Within r²SCAN+rVV10, a neutral oxygen vacancy in HfGeO$_{4}$ in I4$_{1}$/amd (36-atom supercell, elemental reference states) is found to have a formation enthalpy of 4.1 eV. A neutral hydrogen interstitial in Sn$_{3}$La$_{4}$Sr$_{2}$O$_{2}$ in I4/mmm (33-atom supercell, elemental reference states) was studied in r2SCAN meta-GGA, where its formation enthalpy equals 0.2 eV.